Computed values

amorphous InGaZnO4, O atom (neighbours Ga at 1.84 Å (which has 4 O), Zn at 1.89 Å (4 O), Zn at 1.89 Å (4 O); 2.3 Å from the defect) at an O vacancy holding one H (charge -1; as H on metal; the missing O was bonded to 1 In, 1 Ga and 2 Zn; nearest metals Ga at 1.7 Å, Zn at 2.0 Å, Zn at 2.4 Å, In at 3.1 Å and Ga at 3.2 Å); LAK ΔSCF on r2SCAN geometries (remark: not checked against measurements; a learned potential made the glass; it may ionize in a larger cell; metals trap two of the electrons, and in HSE06 such forms are almost never as stable as charge +1; without the cell's charged background, about 0.2 eV higher per unit of positive charge); ΔBE(O 1s) relative to the O mean in the defect-free film: -1.00 eV
α-quartz O2Si (space group #154), H_i-P_Si complex, charge 0, atom: O with 1 P at 1.63 Å and 1 Si at 1.64 Å, 1.6 Å from the defect; r2SCAN ΔSCF (remark: such values missed their lab check); O 1s core-electron binding energy shift (ΔCEBE) relative to the pristine lattice: 0.00 eV; initial-state component of the oxygen 1s XPS chemical shift, referenced to the defect-free host: 0.35 eV; core-hole screening component of the oxygen 1s XPS chemical shift vs. the defect-free crystal: -0.35 eV